First-principles data

PBEsol run on BaCdN2C2S2Cl2 (Pm) finished: mean electron effective mass = 0.71 m_e
PBEsol run on InAl3S6 (Cm) finished: mean electron effective mass = 0.55 m_e
vdW-DF-cx run on ferroelectric lithium tantalate (R3c), +2.4% (11-20) biaxial strain finished: mean electron effective mass = 0.78 m_e
LDA run on Ge2SSe (Pmn2_1), -1.6% (010) biaxial strain finished: mean electron effective mass = 0.28 m_e
PBE run on LaScAl2O6 (P4/mmm), keeping the LaYAl2O6 lattice finished: mean electron effective mass = 0.85 m_e
GLLB-SC run on inverse spinel MgGa2O4 (Imma), -2.4% uniaxial strain along [010], other dimensions held finished: mean electron effective mass = 0.32 m_e
r2SCAN run on Ga3B2N5 (I-4m2), +3% shear deformation between [001] and [110] finished: mean electron effective mass = 0.34 m_e
PBEsol run on HfSiO4 (hafnium silicate) (Cmmm) finished: mean electron effective mass = 0.53 m_e
PBEsol run on cubic double perovskite Sr2GaSbO6, +1% (110) biaxial strain finished: mean electron effective mass = 0.19 m_e
r²SCAN+rVV10 run on Pb4S2SeTe (Pm), +2.25% (100) biaxial strain (remark: doubtful: the gap is so narrow that the bands may be inverted) finished: mean electron effective mass = 0.40 m_e
GLLB-SC run on MgZnO2 (P-4m2), -1.2% (001) biaxial strain finished: mean electron effective mass = 0.35 m_e
PBE+D3 run on thortveitite-type In2Ge2O7 (C2/m), +2.4% biaxial strain in the (010) plane finished: mean electron effective mass = 0.21 m_e
mBJ run on HfZr2SiO8 (C222) (remark: doubtful) finished: mean electron effective mass = 1.11 m_e
rev-vdW-DF2 run on Sn3Ge5Se7Te (Pm), +3.6% shear deformation between [100] and [010] (remark: doubtful: the k-points may have missed a band edge, or a crossing of bands) finished: mean electron effective mass = 0.23 m_e
mBJ run on HfGe3O8 (C2/m), keeping the TiGe3O8 lattice finished: mean electron effective mass = 0.39 m_e
revPBE+D3(BJ) run on SrCa2F6 (P-3m1) finished: mean electron effective mass = 0.54 m_e